DFT results

Task: estimate the revPBE result for Al8PAs7 (Cm).
Answer: volume 24 Å³ per atom

Task: estimate the DFT-LDA result for a sheet of titanium oxybromide (#59) (1 layer).
Answer: energy of formation -2.5 eV per atom

Task: estimate the PET-OMAD-S (machine-learned potential) result for Cl substituting for Se (site 2 of 4) in Nb2WMoSe8 (Pmm2) (1 in 16) (remark: doubtful: it includes the strain energy of another functional's geometry).
Answer: substitution energy -0.9 eV

Task: estimate the DFT-LDA result for a sheet of HfTiTe2Se2.
Answer: density of states within about 0.4 eV of the Fermi level 0.338 states/eV per atom

Task: estimate the DFT (r2SCAN) result for the (11-20) surface of GeC5 (P3m1) (5.5 Å film).
Answer: mean distance to the nearest neighbour 1.486 Å, distance between the film's outermost nuclei 6.064 Å and shortest distance between two atoms 1.374 Å

Q: What does DFT-LDA give for the (010) surface of CoFe (Cmmm) (8.0 Å film)?
A: The density of states within about 0.2 eV of the Fermi level is 1.157 states/eV per atom, the spin polarisation near the Fermi level is -62.84 % and the largest spin moment on one atom is 2.711 μB.

Task: estimate the DFT (PBE) result for the (001) W2MoSi6 surface (#12) (17.9 Å film).
Answer: density of states within about 0.2 eV of the Fermi level 0.351 states/eV per atom

Task: estimate the DFT (PBEsol) result for NaZn4As3 (#166).
Answer: density of states within about 0.4 eV of the Fermi level 0.081 states/eV per atom

Q: What does PBE+D3(BJ) give for a neutral interstitial H atom (H_i) in ordered Ge0.5Si0.5O2 (#7) (24-atom cell, from the pure elements) (remark: doubtful: it includes the strain energy of another functional's geometry)?
A: The defect formation energy is 1.5 eV.

Q: What does r²SCAN+D3(BJ) give for CdZn3S2O2 (Amm2)?
A: The mean electron mass is 0.19 electron masses.

Q: What does DFT (PBE) give for a Ga-for-Sn substitution (Ga_Sn) in SnGe5 (#156) (1 in 4)?
A: The lattice constant a is 4.149 Å, the lattice constant c is 10.22 Å, the mean distance from the doped site to its 4 nearest neighbours is 2.480 Å and the change in volume per atom is -2.083 %.

Task: estimate the PBE+D3(BJ) result for a sheet of zirconium disulfide (#164) (3 layers).
Answer: cleavage energy 0.4 J/m²